substitutional Re on the Se site in freestanding 2H-WSe₂ monolayer; rev-vdW-DF2 (remark: not checked against measurements); formation energy when neutral (from hcp Re and solid Se) 5.92 eV